Calculated properties

We ran optB88-vdW//rev-vdW-DF2 on the reaction Mo(Cp)* + H* → Mo* + CpH* on Si-terminated Mo5Si3(110) (remark: this method puts whole depositions too far uphill) and found that its reaction energy (each species adsorbed separately) is 2.26 eV.
When COOH* → CO₂* + H* on Ru(101̄5) already carrying 8.9 × 10¹⁴ CO/cm² (1.35 nm² cell) is calculated with RPBE//rev-vdW-DF2 (remark: not checked against measurements; the layer rearranges into a higher form than its reference, and a lower one may exist; the search may have missed a lower arrangement of the layer), the reaction energy (each species adsorbed separately) is 0.19 eV.
When the etch step H(g) → H (on its neighbour Si), with the surface's Ge-Si parted (the first reaction of H• near the Ge-Si dimer bond of (*Si)2(*SiF)GeF) on F-terminated Si₀.₅Ge₀.₅(100)-(2×1) surface with one F per dimer atom (near the site: one Si atom starts bonded to F at 1.59, Ge at 2.38, Ge at 2.39, Ge at 2.46 Å, 1.22 nm² cell) is calculated with HSE06-D3(BJ)//r2SCAN+rVV10 (remark: not checked against measurements; its electronic state is in doubt; one random arrangement of the alloy), the reaction energy (from the separated reactants to the product) is -1.20 eV.
We ran RPBE//rev-vdW-DF2 on the reaction CHCHCHC* + O* → CCHCHC* + OH* on Rh(100) (remark: not checked against measurements) and found that its reaction energy (each species adsorbed separately) is -0.51 eV.
When CH₃CH₂I* → C₂H₅* + I* on Ir(111) already carrying 7.8 × 10¹⁴ CO/cm² (1.03 nm² cell) is calculated with r2SCAN+rVV10//rev-vdW-DF2 (remark: not checked against measurements; the layer rearranges into a higher form than its reference, and a lower one may exist), the reaction energy (each species adsorbed separately) is -0.95 eV.
When the dissociation of adsorbed NiI into adsorbed Ni and I on Al-terminated NiAl(100) is calculated with RPBE//rev-vdW-DF2 (remark: this method puts whole depositions too far uphill), the reaction energy (each species adsorbed separately) is 0.09 eV.
We ran rev-vdW-DF2 on the reaction AlH2(Cp)* → AlH(Cp)* + H* on Al-terminated D023-ZrAl3(110) (remark: this method puts whole depositions too far uphill) and found that its reaction energy (each species adsorbed separately) is 0.22 eV.
We ran r2SCAN+rVV10//rev-vdW-DF2 on CH₂CC* → CHCC* + H* on Al/Cu-terminated θ-CuAl₂(101) (remark: not checked against measurements; the surface itself rearranges) and found that its reaction energy (each species adsorbed separately) is 0.22 eV.